Simulation summary

Formula	Case	Theory	Remark	Result
freestanding Hf0.5Zr0.5O2 membrane with (100) faces and 6 cation layers, derived from the polar oIII polymorph (Pca2_1)	P along c, Hf/Zr alternating planes, 1×2, bare, 1×Zn_Hf and 1×V_O per 51 Å² cell, dopants in cation layer 2 from the undoped film's lower-vacuum-level face	r2SCAN+rVV10	not checked against measurements; the k-mesh can miss a band edge	ionisation energy at the face with the higher vacuum level before doping 7.60 eV; IE at the face with the lower vacuum level in the undoped film 7.81 eV; electron affinity on the side that had the higher vacuum level in the undoped film 3.44 eV; electron affinity at the face with the lower vacuum level before doping 3.65 eV; calculated band gap (counting any surface states) 4.16 eV
m-Hf0.5Zr0.5O2 (111) slab in vacuum (P21/c, 6 cation layers)	Hf/Zr alternate-plane ordering, clean, 1 Sr-for-Hf substitution and 1 V_O per 49 Å² surface unit cell, dopants in the surface cation plane	one-shot HSE06 on r2SCAN+rVV10 orbitals and geometries	not checked against measurements; the k-mesh can miss a band edge	ionization energy (IE) on the side nearer the dopant atoms 7.38 eV; ionisation potential of the surface furthest from the dopants 7.83 eV; χ (dopant-side surface) 2.00 eV; electron affinity χ on the far side of the film 2.46 eV; calculated band gap (counting any surface states) 5.38 eV
slab model of the antipolar orthorhombic Pbca HfO2 (001) surface (free-standing, 6 cation layers)	Miller indices on a 10.0 × 5.2 × 5.0 Å lattice, bare, 1 La dopant(s) on Hf sites + 1 H interstitial(s) per 52 Å², dopants in the first cation plane	one-shot HSE06 on r2SCAN+rVV10 orbitals and geometries	not checked against measurements; the k-mesh can miss a band edge	ionization energy (IE) on the side nearer the dopant atoms 6.45 eV; ionisation potential of the surface furthest from the dopants 7.84 eV; χ (dopant-side surface) 1.27 eV; electron affinity χ on the far side of the film 2.67 eV; calculated band gap (counting any surface states) 5.17 eV
freestanding ZrO2 membrane with (001) faces and 3 cation layers, derived from the polar oIII polymorph (Pca2_1)	bulk polarization along c, pristine surfaces	r2SCAN+rVV10	the same calculation in HSE06 missed its lab check; it may have no barrier to the lower form; only metastable; the k-mesh can miss a band edge	ionisation energy from the bulk band edge (polarisation's positive face) 6.29 eV; ionisation energy from the bulk band edge (polarisation's negative face) 8.54 eV
a free-standing (111) film of 6 cation layers cut from monoclinic (P21/c) ZrO2	bare, doped with 1 Si for Zr per 49 Å² cell, dopants in the middle layers	r2SCAN+rVV10	not checked against measurements; the k-mesh can miss a band edge	ionization energy of the surface with the higher vacuum level 7.09 eV; IE (lower-E_vac face) 6.67 eV; electron affinity (EA) at the higher-vacuum-level face 3.25 eV; electron affinity χ at the face with the lower vacuum level 2.84 eV; calculated band gap (counting any surface states) 3.84 eV
anatase TiO2 (101) (bulk I41/amd, free-standing slab, 6 cation layers)	(2×1) slab cell, clean, 1 Ba-for-Ti substitution and 1 V_O per 39 Å² surface unit cell, dopants in the surface cation plane	r2SCAN+rVV10	not checked against measurements; the k-mesh can miss a band edge	ionization energy (IE) on the side nearer the dopant atoms 5.17 eV; ionisation potential of the surface furthest from the dopants 7.67 eV; χ (dopant-side surface) 2.55 eV; electron affinity χ on the far side of the film 5.06 eV; calculated band gap (counting any surface states) 2.62 eV
freestanding (001)-oriented film of θ-phase Al2O3 (C2/m, 5 cation layers thick)	orientation given in the axes of a 11.8 × 2.9 × 5.6 Å cell, both faces clean	HSE06 on r2SCAN+rVV10 geometries	this method missed its lab check; the k-mesh can miss a band edge	depth of the bulk valence band maximum below the higher of the two surface vacuum levels 10.96 eV
freestanding Hf0.5Zr0.5O2 membrane with (100) faces and 6 cation layers, derived from the polar oIII polymorph (Pca2_1)	P along c, Hf/Zr alternating planes, 1×2, bare, 1×Ca_Hf and 1×V_O per 51 Å² cell, dopants in cation layer 2 from the undoped film's lower-vacuum-level face	r2SCAN+rVV10	not checked against measurements; includes a move of the O vacancy to the surface; the k-mesh can miss a band edge	ionisation energy at the face with the higher vacuum level before doping 7.59 eV; IE at the face with the lower vacuum level in the undoped film 7.28 eV; electron affinity on the side that had the higher vacuum level in the undoped film 3.43 eV; electron affinity at the face with the lower vacuum level before doping 3.13 eV; calculated band gap (counting any surface states) 4.16 eV
free-standing wurtzite (P6_3mc) GaN(10-10) slab with 6 cation layers	2×1 cell, bare, 1 In_Ga per 33 Å² cell, dopants in the outermost cation layer	r2SCAN+rVV10	not checked against measurements; the k-mesh can miss a band edge	ionization energy (IE) on the side nearer the dopant atoms 5.38 eV; ionisation potential of the surface furthest from the dopants 5.89 eV; χ (dopant-side surface) 3.90 eV; electron affinity χ on the far side of the film 4.41 eV; calculated band gap (counting any surface states) 1.48 eV
freestanding Hf0.5Zr0.5O2 membrane with (010) faces and 6 cation layers, derived from the polar oIII polymorph (Pca2_1)	polar axis c, Hf and Zr in alternate planes, 2×1 cell, bare, doped with 1 Si for Hf per 53 Å² cell, dopants in the second cation layer	r2SCAN+rVV10	not checked against measurements; the k-mesh can miss a band edge	ionization energy (IE) on the side nearer the dopant atoms 8.23 eV; ionisation potential of the surface furthest from the dopants 8.10 eV; χ (dopant-side surface) 4.39 eV; electron affinity χ on the far side of the film 4.25 eV; calculated band gap (counting any surface states) 3.84 eV
a free-standing (101) film of 6 cation layers cut from tetragonal (P42/nmc) Hf0.5Zr0.5O2	indexed on a 3.6 × 3.6 × 5.2 Å cell, Hf and Zr in alternate planes, bare, doped with 2 Sm for Hf and 1 O vacancy per 45 Å² cell, dopants in the second cation layer	one-shot HSE06 on r2SCAN+rVV10 orbitals and geometries	not checked against measurements; the k-mesh can miss a band edge; 4f levels left out	ionization energy (IE) on the side nearer the dopant atoms 6.63 eV; ionisation potential of the surface furthest from the dopants 7.89 eV; χ (dopant-side surface) 1.56 eV; electron affinity χ on the far side of the film 2.82 eV; calculated band gap (counting any surface states) 5.07 eV
a free-standing (-111) film of 6 cation layers cut from monoclinic (P21/c) HfO2	2×1 cell, bare, doped with 2 Y for Hf and 1 O vacancy per 87 Å² cell, dopants in the middle layers	r2SCAN+rVV10	not checked against measurements; the k-mesh can miss a band edge	ionization energy of the surface with the higher vacuum level 6.85 eV; IE (lower-E_vac face) 6.64 eV; electron affinity (EA) at the higher-vacuum-level face 3.01 eV; electron affinity χ at the face with the lower vacuum level 2.79 eV; calculated band gap (counting any surface states) 3.84 eV
m-HfO2 (001) slab in vacuum (P21/c, 6 cation layers)	2×1 in-plane supercell, bare slab, 1 Ta replacing Hf plus 1 N replacing O in a 53 Å² cell, dopants in the film's middle layers	r2SCAN+rVV10	not checked against measurements; the k-mesh can miss a band edge	ionization energy of the surface with the higher vacuum level 7.40 eV; IE (lower-E_vac face) 7.17 eV; electron affinity (EA) at the higher-vacuum-level face 3.64 eV; electron affinity χ at the face with the lower vacuum level 3.41 eV; calculated band gap (counting any surface states) 3.76 eV
a free-standing (111) film of 6 cation layers cut from polar orthorhombic (Pca21) HfO2	polar axis c, 1×2 cell, with 2 × (OH⁻ added on the positive face and H⁺ added on the negative face), doped with 1 Si for Hf per 90 Å² cell, dopants in the outermost cation layer at the polarization's positive face	r2SCAN+rVV10	not checked against measurements; sensitive to the arrangement of H; the k-mesh can miss a band edge	ionisation energy of the positively polarised face 6.88 eV; ionisation energy at the polarisation's negative face 6.30 eV; EA of the positively polarized surface 2.49 eV; electron affinity (EA) on the face with negative polarisation charge 1.91 eV; calculated band gap (counting any surface states) 4.39 eV
t-Hf0.5Zr0.5O2 (101) slab in vacuum (P42/nmc, 6 cation layers)	indexed on a 3.6 × 3.6 × 5.2 Å cell, Hf and Zr in alternate planes, bare, doped with 1 Ta for Hf and 1 N for O per 45 Å² cell, dopants in the middle layers	r2SCAN+rVV10	not checked against measurements; the doped film is only metastable; the k-mesh can miss a band edge	IP (average of both sides) 7.13 eV; electron affinity χ (two-surface average) 3.00 eV; calculated band gap (counting any surface states) 4.14 eV
slab model of the antipolar orthorhombic Pbca HfO2 (100) surface (free-standing, 6 cation layers)	hkl in the 10.0 × 5.2 × 5.0 Å cell setting, 2 NH3/26 Å² adsorbed on each face	r2SCAN+rVV10	the same calculation in HSE06 missed its lab check; sensitive to the arrangement of H; the k-mesh can miss a band edge	IE from the bulk valence band edge (two-face mean) 4.63 eV